Task: estimate the DD-PBE0 on HSE06 geometries result for Ta_{Zr}-V_{O} in monoclinic zirconia (P21/c, monoclinic) (charge 0, spin 1/2, on the O site with 4 Zr at a mean 2.21 Å, about C1 symmetry, nucleus: Zr with 7 O at 2.04 to 2.27 Å, 3.58 Å from the atom with the most spin) (remark: hardly checked against measurements for such a metal; the isotropic part lacks core polarization).
Answer: axial ⁹¹Zr hyperfine coupling b (A∥ = a + 2b) 0.45 MHz